Calculated properties

1. La₄O₃ (space group #139): revTPSS (remark: doubtful: it includes the strain energy of another functional's geometry) formation enthalpy -2.5 eV atom⁻¹
2. Ca₃CuN₂O (space group #123): SevenNet-l3i5 (machine-learned potential) bulk elastic modulus 77 GPa
3. Pt₃Pd₅ (space group #119): DFT (r2SCAN) lattice parameter a 3.916 Å, cell parameter along the c axis 15.72 Å, density 15.40 g/cm³, mean nearest-neighbour distance 2.760 Å
4. ordered In₀.₈Ga₀.₂Sb (space group #166), 3 GPa: DFT (r2SCAN) V/N 26 Å³/atom
5. AgCN (silver cyanide) (space group #160): DFT (LDA) (remark: doubtful: it relaxed to a cell whose proportions differ from the given one's by over 8%) directionally averaged hole effective mass (harmonic mean) 1.163 m_e
6. Fe₆Pt₅Ni (space group #71): MACE-MPA-0 (machine-learned potential) V/N 14 Å³/atom
7. TaCoPt₂Al₄ (space group #123): MS-PBEl net magnetization 0.1 Bohr magnetons per atom
8. Sc₆ZnSe₂ (space group #189), using the Sc₆ZnTe₂ cell parameters: OFR2 calculated bandgap 0.0 eV